First-principles data

| formula | symmetry | system | method | Be binding energy (one added atom) [eV] | ΔV on adding one Be atom [Å3] | total magnetic moment of the cell with one extra Be atom relative to the pristine cell [μB] |
|---|---|---|---|---|---|---|
| TaTe4 | P4/ncc | interstitial Be | r2SCAN+rVV10 | -1.08 | 21.3 | 0.00 |
| antifluorite dimagnesium germanide | - | beryllium interstitial (Be_i) | r2SCAN meta-GGA | -2.39 | 1.1 | 0.00 |
| Ni2N (dinickel nitride) | P4/mmm | beryllium interstitial (Be_i) | r2SCAN meta-GGA | -0.85 | 5.6 | 0.00 |
| HfZr5N4 | C2/m | interstitial Be | r2SCAN meta-GGA | -0.58 | 9.1 | 0.00 |
| Nb3Al2C | P4_132 | beryllium interstitial (Be_i) | r2SCAN meta-GGA | -2.27 | 9.3 | 0.00 |
| Pd5B | P21/c | interstitial Be | r2SCAN meta-GGA | 0.32 | 9.6 | 0.00 |
| Zr4N5 | C2/m | beryllium interstitial (Be_i) | r2SCAN meta-GGA | -0.28 | 0.3 | 0.00 |